{"formula": "Cs2SnP4O13", "sg": "P-1, #2", "case": "Sn-119 Moessbauer spectrometry", "xc": "r²SCAN", "isomer shift (IS) at the Sn site relative to CaSnO3 or SnO2 [mm/s]": -0.19, "QS(Sn) [mm/s]": -0.42, "principal component of the electric field gradient at the tin site [×10²¹ V/m²]": 4.99, "η of the EFG at Sn": 0.39}
{"formula": "HfTi6Sn", "sg": "Amm2, #38", "case": "Sn-119 Moessbauer spectrometry", "xc": "r²SCAN", "isomer shift (IS) at the Sn site relative to CaSnO3 or SnO2 [mm/s]": 1.47, "QS(Sn) [mm/s]": 0.45, "principal component of the electric field gradient at the tin site [×10²¹ V/m²]": -5.03, "η of the EFG at Sn": 0.72}
{"formula": "In4SnS7", "sg": "Pc, #7", "case": "Sn-119 Moessbauer spectrometry", "xc": "r2SCAN+rVV10", "isomer shift (IS) at the Sn site relative to CaSnO3 or SnO2 [mm/s]": 3.44, "QS(Sn) [mm/s]": 1.25, "principal component of the electric field gradient at the tin site [×10²¹ V/m²]": -14.4, "η of the EFG at Sn": 0.52}
{"formula": "SnSb2Te4", "sg": "Cmcm", "case": "119Sn Mössbauer spectrum", "xc": "r2SCAN+rVV10", "isomer shift (IS) at the Sn site relative to CaSnO3 or SnO2 [mm/s]": 3.43, "QS(Sn) [mm/s]": -1.62, "principal component of the electric field gradient at the tin site [×10²¹ V/m²]": 19.4, "η of the EFG at Sn": 0.24}
{"formula": "In5Ga4Sn2", "sg": "C2/m, #12", "case": "Sn-119 Moessbauer spectrometry", "xc": "r²SCAN", "isomer shift (IS) at the Sn site relative to CaSnO3 or SnO2 [mm/s]": 2.62, "QS(Sn) [mm/s]": 0.48, "principal component of the electric field gradient at the tin site [×10²¹ V/m²]": -5.74, "η of the EFG at Sn": 0.33}
{"formula": "La2Au3Sn", "sg": "Pmm2, #25", "case": "Sn-119 Moessbauer spectrometry", "xc": "r²SCAN", "isomer shift (IS) at the Sn site relative to CaSnO3 or SnO2 [mm/s]": 1.88, "QS(Sn) [mm/s]": -1.08, "principal component of the electric field gradient at the tin site [×10²¹ V/m²]": 12.7, "η of the EFG at Sn": 0.34}
{"formula": "Tl2CdSnS4", "sg": "I-42m, #121", "case": "Sn-119 Moessbauer spectrometry", "xc": "r2SCAN+rVV10", "isomer shift (IS) at the Sn site relative to CaSnO3 or SnO2 [mm/s]": 1.35, "QS(Sn) [mm/s]": 0.30, "principal component of the electric field gradient at the tin site [×10²¹ V/m²]": -3.62, "η of the EFG at Sn": 0.00}
{"formula": "Mn6FeSnN2", "sg": "P4/mmm", "case": "119Sn Mössbauer spectrum", "xc": "r²SCAN", "isomer shift (IS) at the Sn site relative to CaSnO3 or SnO2 [mm/s]": 1.81, "QS(Sn) [mm/s]": -0.50, "principal component of the electric field gradient at the tin site [×10²¹ V/m²]": 6.05, "η of the EFG at Sn": 0.00}
{"formula": "Pt6Cu5Sn", "sg": "Immm, #71", "case": "Sn-119 Moessbauer spectrometry", "xc": "r²SCAN", "isomer shift (IS) at the Sn site relative to CaSnO3 or SnO2 [mm/s]": 1.22, "QS(Sn) [mm/s]": 0.51, "principal component of the electric field gradient at the tin site [×10²¹ V/m²]": -5.92, "η of the EFG at Sn": 0.54}
{"formula": "Ga2Al2Sn", "sg": "P4/mbm, #127", "case": "Sn-119 Moessbauer spectrometry", "xc": "r²SCAN", "isomer shift (IS) at the Sn site relative to CaSnO3 or SnO2 [mm/s]": 2.67, "QS(Sn) [mm/s]": 0.90, "principal component of the electric field gradient at the tin site [×10²¹ V/m²]": -10.9, "η of the EFG at Sn": 0.00}
{"formula": "Ac2ZnSnO6", "sg": "P21/c, #14", "case": "Sn-119 Moessbauer spectrometry", "xc": "r²SCAN", "isomer shift (IS) at the Sn site relative to CaSnO3 or SnO2 [mm/s]": 0.19, "QS(Sn) [mm/s]": -0.08, "principal component of the electric field gradient at the tin site [×10²¹ V/m²]": 0.91, "η of the EFG at Sn": 0.82}
{"formula": "MgZnSn", "sg": "P63mc, #186", "case": "Sn-119 Moessbauer spectrometry", "xc": "r²SCAN", "isomer shift (IS) at the Sn site relative to CaSnO3 or SnO2 [mm/s]": 1.85, "QS(Sn) [mm/s]": -0.35, "principal component of the electric field gradient at the tin site [×10²¹ V/m²]": 4.20, "η of the EFG at Sn": 0.00}
{"formula": "C6H14Cl2N8Sn", "sg": "P21/c, #14", "case": "Sn-119 Moessbauer spectrometry", "xc": "r2SCAN+rVV10", "isomer shift (IS) at the Sn site relative to CaSnO3 or SnO2 [mm/s]": 1.49, "QS(Sn) [mm/s]": 4.52, "principal component of the electric field gradient at the tin site [×10²¹ V/m²]": -54.6, "η of the EFG at Sn": 0.06}
{"formula": "Hf6CoSn2", "sg": "P-62m, #189", "case": "Sn-119 Moessbauer spectrometry", "xc": "r²SCAN", "isomer shift (IS) at the Sn site relative to CaSnO3 or SnO2 [mm/s]": 1.67, "QS(Sn) [mm/s]": -1.29, "principal component of the electric field gradient at the tin site [×10²¹ V/m²]": 15.6, "η of the EFG at Sn": 0.00}
{"formula": "K4SnSb2F14", "sg": "P-1", "case": "119Sn Mössbauer spectrum", "xc": "r²SCAN", "isomer shift (IS) at the Sn site relative to CaSnO3 or SnO2 [mm/s]": -0.25, "QS(Sn) [mm/s]": 0.12, "principal component of the electric field gradient at the tin site [×10²¹ V/m²]": -1.39, "η of the EFG at Sn": 0.53}
{"formula": "Ag2SnTe3", "sg": "Cc, #9", "case": "Sn-119 Moessbauer spectrometry", "xc": "r2SCAN+rVV10", "isomer shift (IS) at the Sn site relative to CaSnO3 or SnO2 [mm/s]": 2.03, "QS(Sn) [mm/s]": 0.82, "principal component of the electric field gradient at the tin site [×10²¹ V/m²]": -8.96, "η of the EFG at Sn": 0.83}